DFT results

DFT (r2SCAN) gives Al9 Co2 Y1 [P6/mmm] an average interband ε₂ between 800 and 2500 nm of 34.
r2SCAN+U predicts that La2 Ni1 O6 Rh1 [P2_1/c] has a 5d-projected electron count per La site in the occupied bands of 1.1, an occupied La 5d band center relative to the valence band maximum of -3.57 eV, a 4f-projected electron count per La site in the occupied bands of 0.2, an occupied La 4f band center relative to the valence band maximum of -2.54 eV, a 3d-projected electron count per Ni site in the occupied bands of 8.2 and an occupied Ni 3d band center relative to the valence band maximum of -3.36 eV.